Simulation summary

Task: estimate the rev-vdW-DF2 result for an ordered monolayer of the thiol C6H5F9S (R-SH → RS* + H*, R = 1H,1H,2H,2H-perfluorohexyl, H* on a surface anion) on clean (-111) surface of monoclinic HfO2 (1-molecule cell, 2.29 molecules/nm²) (remark: this kind of calculation missed its lab check; such changes were mostly too negative).
Answer: coating-induced vacuum level shift without band bending -0.53 eV

Q: What does rev-vdW-DF2 give for an ordered monolayer of the carboxylic acid C5H10O2 (R-COOH → RCOO* + ½ H2, R = butyl) on (100) face of bare copper (1-molecule cell, 3.94 molecules/nm²) (remark: this kind of calculation missed its lab check; such changes were mostly too negative)?
A: The work function difference (coated minus uncoated) is -0.84 eV.

Q: What does rev-vdW-DF2 give for an ordered monolayer of the carboxylic acid C19H38O2 (R-COOH → RCOO* + ½ H2, R = octadecyl) on bare Mo(110) (4.09 molecules per nm², 2 per cell) (remark: this kind of calculation missed its lab check; such changes were mostly too negative; a carboxylate has bent over, and binds through its carbon too)?
A: The work function difference (coated minus uncoated) is -0.89 eV.

Task: estimate the rev-vdW-DF2 result for an ordered monolayer of the thiol C11H25NS (R-SH → RS* + H*, R = 11-aminoundecyl, H* on a surface anion) on alpha-phase Al2O3 with a clean exposed (0001) plane (1-molecule cell, 2.56 molecules/nm²) (remark: this kind of calculation missed its lab check; such changes were mostly too negative).
Answer: coating-induced vacuum level shift without band bending -0.22 eV

Q: What does optB88-vdW on rev-vdW-DF2 geometries give for an ordered monolayer of the alkyne C8H6 (R-C≡CH → RCC* + ½ H2, R = phenyl) on (110) face of bare tungsten (2-molecule cell, 4.04 molecules/nm²) (remark: this kind of calculation missed its lab check; such changes were mostly too negative; noisy by about 0.05 eV)?
A: The work function difference (coated minus uncoated) is -1.00 eV.